Crystal, Space group, Case, Functional, Remark, Result
calcium manganese arsenide CaMnAs, No. 129, pressurized to 4.5 GPa, DFT (PBEsol), -, calculated VBM–CBM gap 0.0 eV
Ca4P2HBr, No. 166, -, DFT (r2SCAN), -, heat of formation -1.4 eV/atom
FeCo7 intermetallic, No. 123, -, DFT (PBEsol), -, calculated VBM–CBM gap 0.0 eV
AuZn2Ag intermetallic, No. 123, -, hybrid DFT (HSE06), -, average DOS within approximately ±0.2 eV of the Fermi level 0.190 states/eV per atom; average v_F 16.55 10⁵ m/s
calcium lanthanum palladium arsenide CaLaPd2As2, No. 164, biaxially strained by -2.25% in the (0001) plane, DFT (r2SCAN), -, (0001) out-of-plane strain 1.681 %
potassium thallium iodide KTlI2, No. 166, -, GLLB-SC, -, electron effective mass m* 0.49 m_0
Mn4RhPt, F-43m, -, PET-OMat-S (machine-learned potential), not the ground state, polycrystalline longitudinal elastic wave velocity v_l 5.060 km s⁻¹; transverse wave speed c_T in a polycrystalline solid 2.712 km s⁻¹; Debye temperature from elastic constants 389.9 K
Tl3SeO4F, I4/mcm, -1.2% uniaxial strain along [001], DFT (r2SCAN), -, electron effective mass m* 0.76 m_0